First-principles data

C4Cd3MgO12 [R-3, no. 148] by r2SCAN+SOC => r2SCAN gap with the coupling 3.75 eV
AsGa3SeTe2 [Cm, no. 8] by r2SCAN+rVV10 shifted to the HSE06 gap => calculated onset above band gap 0.39 eV, onset of direct absorption at 10 per μm 2.54 eV, direct absorption at 589 nm 2.6 per μm, efficiency of an ideal solar cell 0.5 μm thick by direct absorption 23.0 %
C13H10BrNO [P21, no. 4] by r2SCAN+rVV10 => quadrupole coupling size (N) 3.76 MHz, highest NQR line (N) 2.88 MHz, field gradient Vzz (Br) 73.2 ×10²¹ V/m², field gradient's asymmetry (Br) 0.08, quadrupole coupling size (Br) 546 MHz, highest NQR line (Br) 273 MHz
Au3Zr2 [P4/nmm, no. 129] by r²SCAN => states at the Fermi level per eV per atom of its element (Zr 4d) 0.70, states at the Fermi level per eV per atom of its element (Au 5d) 0.064
Co7Ni [Fm-3m, no. 225] by r²SCAN => site moments (Ni) 0.74 μB
Ta2Ru5GaB2 [P4/mbm], 99Ru Mössbauer spectrum by r²SCAN => mean isomer shift against Ru metal -0.23 mm/s
Ce2Zn17 [R-3m] by r²SCAN => largest spin moment within a sphere 0.94 μB
CuGa2LaRu [P4/nmm, no. 129] by r²SCAN => absorption of a small sphere in water (400 to 700 nm) 20 μm²/μm³, absorption of a small sphere in water (700 to 1350 nm) 4.9 μm²/μm³
AlCeRh [Pnma, no. 62] by r²SCAN => mean Bader charge (Ce) 1.28 e, mean Bader charge (Rh) -2.40 e, mean Bader charge (Al) 1.12 e
Ag3As4MgSr2 [P-4m2, no. 115] by r²SCAN => elastic constant (C11) 99.1 GPa, elastic constant (C12) 42.0 GPa, elastic constant (C13) 47.5 GPa, elastic constant (C33) 111 GPa, elastic constant (C44) 25.4 GPa, elastic constant (C66) 16.4 GPa
Cu5Si3Sr2 [Ibam, no. 72] by r²SCAN => volume 17.3 Å³/atom
HgMoO8S2 [R-3, no. 148] by r2SCAN+U shifted to the HSE06 gap => refractive index at 589 nm (across c) 1.58, refractive index at 589 nm (along c) 1.62
Ca3Cl4EuF4 [P4mm, no. 99] by r²SCAN => volume 17.7 Å³/atom
B2FLi6O6Rb [Pnma, no. 62] by r²SCAN => electrons per atom (filled shells, Rb 4p) 6.0, band centre from the valence band top (filled shells, Rb 4p) -9.34 eV, electrons per atom (filled shells, B 2p) 1.1, band centre from the valence band top (filled shells, B 2p) -4.06 eV, electrons per atom (filled shells, O 2p) 5.2, band centre from the valence band top (filled shells, O 2p) -2.36 eV
NpTe2 [P4/nmm] by r2SCAN+rVV10 => states at the Fermi level 0.20 per eV per atom
Sr8RhGa2 [C2/m] by r²SCAN => volume 36.5 Å³/atom